Calculated properties

hydroxylated m-HfO2(-111) slab with 2.3 singly coordinated and 2.3 bridge-bonded OH groups per nm² of surface, surface Hf atom (bonded to 6 O, and to N of the adsorbate; 1.5 Å below the adsorbate-free surface's top heavy atom; one of 2 alike) beside intact adsorbed SiH2(NHtBu)2, surface concentration Γ = 0.76 nm⁻² | PBEsol ΔSCF on r2SCAN+rVV10 geometries (remark: its lab check passed, but had no case like this; its calibration, in a metal, may not carry over; less sure for a transition metal in a compound) | core-level Hf 4f7/2 binding energy (from the vacuum level of the adsorbate-free surface, calibrated to one measured line) 20.92 eV